The reaction Ga(CH3)3(g) → Ga(CH3)2* + CH3* (dissociative adsorption) at two bonded surface atoms (bare Si and bare Si) on H-terminated Si(110) except at the reaction site (lateral cell area of 1.25 nm²) was studied in rev-vdW-DF2//r2SCAN+rVV10 (remark: not checked against measurements), where its adsorption energy before reaction (negative if bound) equals -0.66 eV and its reaction energy (from the separated reactants to the product) equals -2.64 eV.

The etch step (*O)3SiF + SF4(g) → (*O)2SiF2 + *OSF3 (SF4 breaking the Si-O back bond) on amorphous SiO2 with 4.1 OH per nm² (at the Si that starts bonded to F at 1.58, O at 1.60, O at 1.61 and O at 1.63 Å, whose 1.60 Å bond breaks, 1.45 nm² cell) was studied in RPBE//r2SCAN+rVV10 (remark: not checked against measurements; one patch of a glass that a learned potential made; one site of one small amorphous model; the reference surface relaxed to a lower form; the surface is metastable, as it has a lower form), where its adsorption energy before reaction (negative if bound) equals 0.07 eV and its reaction energy (from the separated reactants to the product) equals 1.18 eV.